Computed values

When the band of the symmetric C-H stretch of CH3 bonded to N (6 modes per cell) at the reacting site before the step O-Mo(NMe2)3* → O-MoH(NMe2)2* + MeN=CH2 (earlier: Mo(NMe2)4 binds at O-H and loses NMe2 as HNMe2) on SiO2(101) (α-cristobalite, 4.9 single silanols/nm²) (simulation cell of 1.6 nm²) is calculated with DFT-PBEsol (remark: not checked against measurements), the infrared intensity (per cell, field normal to the surface) is 74 km/mol. When the band of the rock of CH3 bonded to Si (mixed with the antisymmetric Si-C stretch of CH3 bonded to Si; the 2nd highest in wavenumber of 3 such; 2 modes per cell) at the reacting site after the step O-H* + SiMe3(NMe2) → O-SiMe3* + HNMe2 on Si(111) slab bearing a single chemisorbed OH on every top-layer atom (simulation cell of 1.2 nm²) is calculated with rev-vdW-DF2 (remark: not checked against measurements; an idealized termination; the product may have lower forms), the infrared intensity (per cell, field normal to the surface) is 0.8 km/mol.